DFT results

* ordered Ge$_{0.875}$Sn$_{0.125}$ (No. 156), Sb$_{\mathrm{Ge}}$ center (site 6 of 7), substitution level 1/28: LDA lattice constant a 4.088 Å, lattice constant c 13.32 Å, mean distance from the doped site to its 4 nearest neighbours 2.644 Å, change in volume per atom 1.932 %
* TiVO$_4$ (No. 65): PBE lattice constant a 6.518 Å, lattice constant b 6.578 Å, lattice constant c 2.906 Å, density 4.340 g/cm³, mean distance to the nearest neighbour 1.937 Å, mean distance from Ti to its 6 nearest neighbours 1.971 Å